First-principles data

Formula  System  Functional  Remark  Adsorption energy of the intact molecule, negative when bound [eV]
β-Si$_{3}$N$_{4}$(0001) with 6.0 × 10¹⁴ cm⁻² OH and 6.0 × 10¹⁴ cm⁻² NH  H2O adsorbed on a full inhibitor layer of (dimethylamino)trimethylsilane (bound by SiMe3(NMe2) + H* → SiC3H9* + C2H7N; 2.0 per nm²), 1.50 nm² periodic slab model  optB88-vdW//r²SCAN+rVV10  r2SCAN+rVV10 missed its lab check on layers' densities and losses; the slab has a lower form  -0.39
amorphous SiO$_{2}$ film surface with an areal OH density of 4.1/nm²  tricarbonyl(trimethylenemethane)ruthenium adsorbed on a full inhibitor layer of (3-aminopropyl)triethoxysilane (bound by APTES + H* → SiC7H18NO2* + C2H6O; 1.4 per nm²), 1.45 nm² periodic slab model  rev-vdW-DF2//r²SCAN+rVV10  not checked against measurements; one patch of a glass that a learned potential made; the slab has a lower form  -0.54